Within DFT-r2SCAN, orthorhombic As2BaCoZn (Imma, No. 74) is found to have a density of 6.17 g/cm³, an energy above competing phases of 78 meV/atom, a cohesive energy of 3.45 eV/atom and a states at Fermi level of 0.09 per eV per atom.
AgSbO3 (Pn-3) was studied in DFT-r2SCAN, where its bulk modulus equals 98 GPa.
Within r2SCAN+rVV10, monoclinic O5SnTi2 (C2/m, No. 12) is found to have a formation energy of -2.85 eV/atom.
monoclinic Hf2NiO5 (C2/m, No. 12) was studied in r2SCAN+U, where its density equals 8.66 g/cm³ and its energy above competing phases equals 65 meV/atom.
tetragonal MnO2 (I4/m, No. 87) was studied in a study of an altermagnet's splitting in HSE06 (with r2SCAN+U's k-mesh correction) (remark: from a coarse k-mesh), where its mean altermagnetic splitting in HSE06 equals 0.077 eV.
monoclinic Al2IrO6 (C2, No. 5) was studied in DFT-r2SCAN, where its density equals 6.69 g/cm³ and its cohesive energy equals 5.55 eV/atom.
The (10-11) surface of NbCr2GaC2 (P63/mmc) was studied in DFT-r2SCAN, where its surface energy equals 2.07 J/m2.
Ge2B2O7 (C2) was studied in DFT-r2SCAN, where its net magnetic moment equals 0.00 μB/atom.